r2SCAN+D4 predicts that monoclinic BiI3Sc2Se3 (space group #11) has a theoretical band gap of 1.76 eV.

DFT-r2SCAN gives monoclinic sodium uranium vanadium oxide NaUVO6 (space group #14) a net spin moment of 0.00 Bohr magnetons per atom.